Formula & Case & Theory & Remark & V_O filling energy per ½Cl$_2$ (charge 0 vacant, +1 occupied, ε$_F$ at the CBM, negative if energy is released) [eV] & V_O filling energy per ½Cl$_2$ (charge +2 vacant, +1 occupied, ε$_F$ at the CBM, negative if energy is released) [eV] \\
\hline
Cl on O's site in amorphous In-Zn oxide (In:Zn = 2:1) & at an O site originally bonded to In at 2.07 Å, In at 2.15 Å, In at 2.23 Å, In at 2.52 Å & r2SCAN & a learned potential made the glass; not checked against measurements; one site in one model; includes a lasting rearrangement of the glass & -2.32 & -2.23 \\